DFT results

Crystal & Space group & Case & Theory & Remark & Formation energy [eV/atom] \\
\hline
Be1 Cd3 S1 Se3 & P3m1, trigonal & - & r²SCAN & - & -0.68 \\
Li2CaPH & Cmcm & - & r²SCAN & - & -0.85 \\
Cr1 Cu3 & I4/mmm, tetragonal & - & LDA & - & 0.29 \\
Cu2 Nb2 O7 & C2/m, monoclinic & - & MACE-MPA-0 (machine-learned potential) & - & -1.88 \\
Au3 In2 Pd3 & Pmmm, orthorhombic & - & GGA-PBEsol & - & -0.38 \\
Ag4 Ga4 S6 Se1 Te1 & P1, triclinic & - & optB88-vdW & doubtful: it includes the strain energy of another functional's geometry & -0.57 \\
Cu1 Pd1 Rh6 & C2/m, monoclinic & 83% unlike-species pairs, C2/m ordering & r²SCAN & - & 0.06 \\
Mo2 Se8 Ta1 W1 & P3m1, trigonal & - & vdW-DF2 & - & -0.56 \\